Simulation summary

[B3LYP-D4/C-PCM] second transition state for cleavage of the Ge–Si bond in the SiGe cluster model Ge(OH)F2-SiH3 by OH⁻ in water, 3 further explicit waters, etchant at 1 mol/L, associative path; at this point: Ge-Si breaks and H transfer: internuclear distance of the scissile Ge–Si bond to the leaving group = 3.533 Å, abs(ν_imag) = 112 cm^-1